Within GFN1-xTB (tight binding), ordered WZrS3.5Se0.5 [P3m1] (remark: doubtful: it relaxed to a cell whose proportions differ from the given one's by over 8%; without LO-TO splitting) is found to have a highest Γ-point phonon frequency of 390 1/cm.
Ni3Si [Pm-3m] (+6.75% shear strain between [110] and [001]) was studied in WC (remark: without LO-TO splitting), where its highest Γ-point phonon frequency equals 362 1/cm.